First-principles data

With GGA-PBEsol, we obtain for calcium trisulfide (Aea2) (remark: doubtful) a mean electronic relative permittivity of 6.899 and a long-wavelength refractive index (mean over directions) of 2.627. With AM05, we obtain for double perovskite Ba2ScSbO6 (+2.25% biaxial strain in the (001) plane) a mean electronic relative permittivity of 4.564, a long-wavelength refractive index (mean over directions) of 2.136 and a birefringence (extraordinary less ordinary index) of 0.009.